Calculated properties

| Formula | Symmetry | System | Method | Remark | Result | expt. |
|---|---|---|---|---|---|---|
| Ba2ThC6 | C2/c, no. 15 | - | r2SCAN+rVV10 | - | cell volume per atom 19.6 A^3/atom | - |
| ThTc2 | P63/mmc | - | PBE | - | cell volume per atom 19.5 A^3/atom | - |
| 4H-SiC with gallium doping of 10^20.6 cm⁻³ for a growth temperature of 2200 °C and an anion share of 0.8 | - | - | VASP (PBEsol with hybrid band edges) | in holes, at the solubility limit | base-10 logarithm of the doping limit per cm³ 15.70 | - |
| LiIr2Zn | P-3m1 | - | r2SCAN | - | net magnetization 0.00 μB/atom | - |
| Sr3H2(BH4)2F2 | C2/m, no. 12 | - | r2SCANh | - | calculated band gap 4.26 eV | - |
| CeRh | Cmcm, no. 63 | - | PBE | - | heat of formation -0.75 eV/atom | - |
| ScTi2Sb | Cmcm, no. 63 | - | r2SCAN+rVV10 | - | calculated density 5.44 g cm⁻³; formation energy with respect to competing phases -29 meV/atom; atomisation energy per atom 4.86 eV/atom; DOS at E_F 0.84 per eV per atom | - |
| MgCd3Cl8 | R-3m | ion: Mn2+ | r2SCAN+U, scaled to measurement | - | E_em(Mn²⁺) from r²SCAN+U 1.89 eV | - |
| LiLa2Rh2 | P4/mbm, no. 127 | - | r2SCAN | the magnetic order is undecided | net magnetization 0.08 μB/atom | - |
| ThP | Fm-3m, no. 225 | - | r2SCAN | - | calculated density 8.64 g cm⁻³; atomisation energy per atom 6.40 eV/atom; DOS at E_F 0.603 per eV per atom | density = 8.81 g/cm³ (NaCl type, 298 K, P-deficient), cohesive energy = 1270 kJ/mol (heats of formation) |
| ThAu2Hg | Cmcm, no. 63 | - | r2SCAN | - | calculated density 15.24 g cm⁻³; atomisation energy per atom 3.92 eV/atom; DOS at E_F 0.458 per eV per atom | - |
| LaIrGe | P4/nmm, no. 129 | spin-restricted | r2SCAN+rVV10 | - | heat of formation -0.87 eV/atom | - |
| TbCuS2 | P2_1/c, no. 14 | - | r2SCAN | - | heat of formation -1.62 eV/atom | - |
| 4H-SiC, doped with 10^16 cm⁻³ Al, grown at 1500 °C with anion share 1 | - | - | Our DFT code (r2SCAN) | an upper limit | common logarithm of the compensating charge per cubic centimetre 12 | - |
| K2CaRuH6 | Fm-3m, no. 225 | (111) surface | r2SCAN+rVV10 | - | IP 2.13 eV | - |
| LiCaPt2Al2 | P-3m1 | - | r2SCAN+rVV10 | - | calculated density 7.59 g cm⁻³; atomisation energy per atom 4.84 eV/atom; DOS at E_F 0.354 per eV per atom | - |
| CaFe2Si2 | I4/mmm, no. 139 | (101) surface | RPBE | - | dissociation barrier of adsorbed N2 (RPBE) 1.87 eV; RPBE energy barrier for dissociative chemisorption of N2(g) 1.33 eV; DFT-RPBE energy of side-by-side N2 dissociation products -0.72 eV; DFT-RPBE transition state energy for dissociative chemisorption of N2 1.33 eV; RPBE molecular adsorption energy of N2 -0.54 eV | - |
| ThHfSb | I4/mmm, no. 139 | - | r2SCAN | - | calculated density 11.02 g cm⁻³; formation energy with respect to competing phases 55 meV/atom; atomisation energy per atom 5.63 eV/atom; DOS at E_F 0.68 per eV per atom | - |
| Rh/Re(0001) under +1.5% strain at 180 °C | - | - | VASP (RPBE) | - | d-band center -1.77 eV; lowest exchange energy E_ex with the second layer 0.62 eV; ΔE_ads(CO) -1.29 eV; CO coverage θ 0.25 ML | - |
| Cu2CdO4 | I41/amd | - | r2SCAN | - | calculated density 5.88 g cm⁻³; formation energy with respect to competing phases 76 meV/atom; atomisation energy per atom 3.68 eV/atom | - |
| Zr5Pt3 | P6_3/mcm, no. 193 | H at an interstitial site (H_i) | r2SCAN | - | binding energy (BE) of one additional H atom 0.72 eV; ΔV_rel(H_i) 0.8 Å3; total magnetic moment of the cell with one extra H atom relative to the pristine cell 0.00 μB | - |
| NbCo2Ni | Ama2, no. 40 | - | r2SCAN | - | site magnetic moment (max.) 1.33 μB; net magnetization 0.00 T; spin polarization ratio at the Fermi energy (absolute value) 0.0 %; min(E_non-FM) − E_FM -12 meV per magnetic atom | - |
| CeSF | P4/nmm, no. 129 | - | r2SCAN | the magnetic order is undecided | net magnetization 0.33 μB/atom | - |
| BaBeSiO4 | P6_3, no. 173 | - | r2SCAN | - | cell volume per atom 13.0 A^3/atom | - |
| Nb6Mo3O18(SeO3)4(SeO4)2 | C2, no. 5 | (001) surface | HSE06, as a correction to r2SCAN+rVV10 | - | ionisation energy calculated with HSE06 9.86 eV | - |
| Li2Ca4O5 | P-3m1, no. 164 | - | r2SCAN | - | cell volume per atom 12.3 A^3/atom | - |
| AcRh3B2 | P6/mmm, no. 191 | (10-11) surface | r2SCAN | - | surface energy 1.14 J/m2 | - |
| Pb2GeSiO6 | P-31c, no. 163 | - | r2SCAN+rVV10 | - | cell volume per atom 14.6 A^3/atom | - |
| SrCa3O4 | Cmmm | - | r2SCAN+rVV10 | - | calculated band gap 3.93 eV | - |
| Ra3Ir4Sn4 | I-43m, no. 217 | (110) surface | r2SCAN+rVV10 | - | workfunction 2.11 eV | - |
| GeNF | R-3m, no. 166 | - | r2SCAN+D4 | - | heat of formation -1.11 eV/atom | - |
| Ru2ZrSb | I4/mmm, no. 139 | - | r2SCAN | the magnetic order is undecided | net magnetization 0.25 μB/atom | - |